First-principles data

CsRbBr2F12 [R-3m]; WC (remark: doubtful: it includes the strain energy of another functional's geometry); mixing enthalpy with respect to R-3m CsBrF6 and R-3m RbBrF6: 0.575 meV atom⁻¹
In5Cl3I2 [C2/m], (010) surface, 7.2 Å film; HSE06 (remark: doubtful: the cell's symmetry or starting geometry may have kept it from a lower structure); calculated E_g (direct): 1.928 eV
Fe4Mn8Y [No. 71]; r2SCAN (remark: doubtful); DOS within ~0.4 eV of E_F: 0.746 states/eV per atom; spin polarization ratio near the Fermi energy: -6.10 %; largest local magnetic moment (spin contribution): 3.752 μB
Ti17Sn [Pmmm], middle pair; PBEsol; DOS within ~0.4 eV of E_F: 1.130 states/eV per atom; energy change ΔE on forming the pair from isolated defects: -0.001 eV
CoIrScSn [No. 216]; SevenNet-l3i5 (machine-learned potential); volume: 16.1 A^3/atom
(001)-oriented Au2Cu surface [No. 139], thickness t = 5.7 Å; EAM (force field); surface energy per unit area: 1.11 J/m²
RuPtNiAl3 [P4mm], neutral Pt vacancy, 24-atom cell, from the pure elements; PBEsol; formation energy: 2.05 eV
Sr2CaPd3Sb4 [P-4m2], neutral Sb vacancy (site 3 of 3), 30-atom cell; HSE06; DOS within ~0.4 eV of E_F: 0.349 states/eV per atom
Ag2AlInPd2Zr2 [No. 115], V(Al) (q = 0) defect, pure-element reservoirs, 32-atom supercell; HSE06 (remark: doubtful: it includes the strain energy of another functional's geometry); formation energy: 3.02 eV
MoS2Se2W [No. 26], atomically thin sheet, thickness 1 layer; HSE06+D3(BJ); electron affinity (EA): 3.80 eV
HfTi4C5 [R-3m], Zr substituting for Hf, 1 in 4; PBEsol; ΔE_sub: 0.26 eV
Pb5SnSe5S [Pm]; HSE06; avg. distance from S to its 6 NNs: 3.017 Å; avg. distance from Se to its 6 NNs: 3.073 Å
O8Si2Sr3V [No. 164]; r2SCAN; largest local magnetic moment (spin contribution): 2.354 μB
Fe3AuO [Cmcm], N substituting for O, 1 in 6; r2SCAN; ΔE_sub: 2.10 eV
BrGa2ITe2 [No. 8], Te(I) (q = 0) defect, calculated in a cell of 36 atoms; rVV10; M_tot per cell: 1 μB; largest local magnetic moment (spin contribution): 0.339 μB
MgSc2VO6 [P1], neutral O vacancy (site 1 of 6), 30-atom cell; HSE06; calculated widest band gap in the vicinity of the Fermi level: 2.168 eV; calculated gap between the highest occupied and lowest unoccupied levels: 2.168 eV; M_tot per cell: 5 μB; largest local magnetic moment (spin contribution): 1.605 μB
ZnGa5O8 [I-4m2], neutral O vacancy (next to 3 Ga and 1 Zn), 28-atom cell, from the pure elements; PBEsol; formation energy: 4.97 eV
(100)-oriented AlGa4PSb4 surface [No. 44], thickness t = 6.4 Å; PBEsol; surface energy per unit area: 0.64 J/m²
SnTa3 [No. 123], V(Sn) (q = 0) defect, tantalum-rich, 32 atoms/cell; r²SCAN+SOC; formation energy: 3.10 eV
B4CNbZr5 [No. 12]; HSE06; DOS within ~0.4 eV of E_F: 0.289 states/eV per atom; mixing enthalpy with respect to C2/m Zr5NbC5 and C2/m Zr5NbB5: 0.184 meV atom⁻¹
tetragonal HfO3Sr, Mg(Hf) defect, 1 of 8 replaced; r2SCAN; M_tot per cell: 2 μB; largest local magnetic moment (spin contribution): 0.247 μB
V3Ru5 [Pbam], Hf substituting for V (8-fold site), 1 in 12; r2SCAN; unit cell dimension a: 5.236 Å; lattice parameter b: 10.12 Å; c lattice constant: 4.131 Å; mean distance between the dopant and its 8 nearest neighbours: 2.611 Å; relative variation of the volume per atom: 1.723 %
Pd6SnSr2 [No. 12]; PBEsol; volume: 19.6 A^3/atom
Pt3Se7TeTi [No. 8], atomically thin sheet, thickness of 2 layers; rVV10; DOS within ~0.2 eV of E_F: 0.150 states/eV per atom
Mo3Zn [No. 223], Cd(Zn) defect, 1 of 8 replaced; r2SCAN; DOS within ~0.4 eV of E_F: 0.662 states/eV per atom
CoNi3Al3 [Imm2], (100) surface, 4.0 Å film; PBEsol; DOS within ~0.2 eV of E_F: 1.104 states/eV per atom; spin polarization ratio near the Fermi energy: -34.18 %; largest local magnetic moment (spin contribution): 1.533 μB
BaScTe3 [No. 2], Y(Sc) defect, 1 of 6 replaced; PET-MAD-S 1.6 (machine-learned potential) (remark: doubtful: it relaxed to a cell whose proportions differ from the given one's by over 8%); ΔE_sub: -0.69 eV
alpha-O4Sr2V [No. 139], Ru(V) defect, 1 of 5 replaced; r²SCAN+rVV10 (remark: doubtful); DOS within ~0.4 eV of E_F: 0.213 states/eV per atom; spin polarization ratio near the Fermi energy: 93.59 %; M_tot per cell: 2 μB; largest local magnetic moment (spin contribution): 0.626 μB
(110)-oriented HfTe4 surface [No. 124], thickness t = 9.2 Å; HSE06; VBM depth below vacuum: 5.21 eV
(10-10)-oriented N2TiZr surface [No. 164], thickness t = 3.6 Å; r2SCAN; DOS within ~0.2 eV of E_F: 0.600 states/eV per atom
AsTeU [No. 129], P(Te) defect, 1 of 8 replaced; r2SCAN; DOS within ~0.4 eV of E_F: 0.860 states/eV per atom; spin polarization ratio near the Fermi energy: 76.44 %; M_tot per cell: 18.72 μB; largest local magnetic moment (spin contribution): 2.440 μB
(100)-oriented BRu surface [No. 109], thickness t = 8.5 Å; r2SCAN; work function: 4.60 eV